First-principles data

Q: What does RPBE give for an ordered alloy with In substituting for 1 of 16 Si atoms in Si in Fd-3m (F-43m Si15In cell, zero net charge, (111)[11-2] shear deformation with all other strains free to relax) (remark: not checked against measurements; earlier instabilities weren't tested)?
A: The theoretical shear strength at the first true-stress peak is 6.21 GPa, the critical engineering shear strain at the stress peak is 28 % and the change in ideal shear strength relative to the pure host is -20.4 %.